First-principles data

- Ir3S8 (R-3), (11-20) surface: r2SCAN+rVV10 surface energy 1.2 J/m²